At the r²SCAN on HSE06 geometries level, the Te–B complex (TeSi–BSi) in elemental silicon (Si) (charge 0, spin 1/2, about Cs symmetry, nucleus: Si with 4 Si at 2.35 to 2.36 Å, 5.78 Å from the atom with the most spin, mean of 4 alike) (remark: the cell is far too small for this state; sensitive to the k-mesh; the isotropic part lacks core polarization) shows an isotropic ²⁹Si hyperfine parameter A<sub>iso</sub> of -18.4 MHz and an anisotropic ²⁹Si hyperfine constant b (A∥ = a + 2b) of -0.28 MHz.

At the HSE06 level, a Ca-on-Si substitution (CaSi) in 4H-carborundum (P6<sub>3</sub>mc, No. 186) (4H polytype, charge +1, spin 3/2, on the quasi-cubic site of Si, about Cs symmetry, nucleus: Si with 4 C at 1.86 to 1.89 Å, 1.86 Å from the atom with the most spin, mean of 6 alike) (remark: a state with opposed spins is lower; the ground state is unsure; the isotropic part lacks core polarization) shows an isotropic ²⁹Si hyperfine parameter A<sub>iso</sub> of 9.30 MHz and an anisotropic ²⁹Si hyperfine constant b (A∥ = a + 2b) of 0.15 MHz.